Computed values

Formula & Space group & Case & Theory & Remark & Result \\
\hline
BeCu$_{2}$SiS$_{4}$ & I$\bar{4}$2m & - & r²SCAN & - & largest principal value of the r2SCAN BTE lattice thermal conductivity tensor at 300 K 10.42 W m⁻¹ K⁻¹ \\
Cd$_{3}$CaO$_{4}$ & Imm2 & - & r²SCAN & - & enthalpy of formation -1.69 eV/atom \\
WLu$_{6}$O$_{12}$ & R$\bar{3}$ & - & r²SCAN & - & largest principal value of the r2SCAN BTE lattice thermal conductivity tensor at 300 K 4.87 W m⁻¹ K⁻¹ \\
BaSiN$_{2}$ & Cmce & - & Boltzmann equation in r2SCAN & - & wave-like tunneling fraction of the lattice thermal conductivity at 300 K from the Boltzmann transport equation with r2SCAN 3.01 %; max-to-min anisotropy ratio of the phonon thermal conductivity at 300 K from r²SCAN BTE calculations 2.59; minimum over directions of the lattice thermal conductivity κ$_{l}$ at 300 K from r2SCAN Boltzmann transport 3.85 W m⁻¹ K⁻¹; mean relative spectral width of the phonon modes at 300 K from Boltzmann transport theory at the r²SCAN level 1.28 %; mean κ$_{lat}$ at T = 300 K obtained by solving the phonon Boltzmann equation with r2SCAN force constants 7.64 W m⁻¹ K⁻¹ \\
Al$_{2}$Nb$_{5}$C$_{3}$ & R$\bar{3}$m & (01$\bar{1}$8) face & r2SCAN+rVV10 & - & workfunction 3.67 eV \\
Y2SiS & I41/amd & - & r²SCAN & - & enthalpy of formation -1.62 eV/atom \\
ordered PmMg$_{1.5}$Hg$_{1.5}$ & R3m & - & r²SCAN & - & K$_{0}$ 60 GPa \\
Hf6N5 & C2/m & (131) surface & GGA-PBEsol & - & specific surface energy 1.72 J/m2 \\
Fe$_{6}$Si$_{2}$B & P$\bar{6}$2m & (21$\bar{3}$0) face & r²SCAN & - & specific surface energy 2.40 J/m2 \\
In4SbP3 & Amm2 & (010) surface & r2SCAN+rVV10 & - & specific surface energy 0.69 J/m2 \\
MnP-type tungsten phosphide & Pnma & (210) face & GGA-PBEsol & - & workfunction 4.59 eV \\
kesterite Cu2ZnGeS4 & I-4 & - & r2SCAN+rVV10 & - & enthalpy of formation -0.57 eV/atom \\
Bi$_{3}$La$_{4}$Te & I4/mmm & (100) face & GGA-PBEsol & - & specific surface energy 0.52 J/m2 \\
Cu2ZnSnTeSe3 & Cm & - & Boltzmann equation in r2SCAN & without scattering by electrons & max-to-min anisotropy ratio of the phonon thermal conductivity at 300 K from r²SCAN BTE calculations 1.14; minimum over directions of the lattice thermal conductivity κ$_{l}$ at 300 K from r2SCAN Boltzmann transport 5.97 W m⁻¹ K⁻¹; mean κ$_{lat}$ at T = 300 K obtained by solving the phonon Boltzmann equation with r2SCAN force constants 6.39 W m⁻¹ K⁻¹ \\
Heusler GaMnCo$_{2}$ & Fm$\bar{3}$m & - & r2SCAN, from the optical spectrum & - & intraband plasma frequency 3.28 eV \\
YbSe$_{2}$ & I4/mcm & - & HSE & - & calculated energy band gap 0.52 eV \\